| compound | space group | system | theory | remark | ⁶⁹Ga isotropic hyperfine coupling [MHz] | ⁶⁹Ga anisotropic hyperfine parameter b (A∥ = a + 2b) [MHz] |
|---|---|---|---|---|---|---|
| wurtzite GaN | P6₃mc | As-for-N substitution complexed with a Fe-for-Ga substitution (AsN–FeGa), charge 0, spin 5/2, about C3v symmetry, nucleus: Ga with 4 N at 1.93 to 1.97 Å, 2.89 Å from the atom with the most spin, mean of 3 alike | HSE06 hybrid DFT | the isotropic part lacks core polarization | 5.80 | 0.79 |
| β-Ga₂O₃ | - | Fe-for-Ga substitution complexed with an In-for-Ga substitution (FeGa–InGa), charge 0, spin 5/2, on the Ga site with 6 O at a mean 2.00 Å and the Ga site with 6 O at a mean 2.00 Å, about C1 symmetry, nucleus: Ga with 4 O at 1.82 to 1.85 Å, 3.35 Å from the atom with the most spin | HSE06 hybrid DFT | the isotropic part lacks core polarization | 7.16 | 0.89 |
| cubic GaP | - | P monovacancy complexed with a H interstitial defect (V_P–Hᵢ), charge +1, spin 1/2, about Cs symmetry, nucleus: Ga with 3 P at 2.31 to 2.32 Å, 4.03 Å from the atom with the most spin, mean of 2 alike | HSE06 hybrid DFT | this charge is never the stable one; the isotropic part lacks core polarization | 52.1 | 15.0 |
| cubic GaAs | - | Ir-for-Ga substitution (IrGa), charge +1, spin 1/2, about C3v symmetry, nucleus: Ga with 4 As at 2.45 to 2.46 Å, 7.97 Å from the atom with the most spin, mean of 3 alike | HSE06 hybrid DFT | sensitive to the k-mesh; rough, as it's sensitive to the k-mesh; the isotropic part lacks core polarization | 21.8 | 1.18 |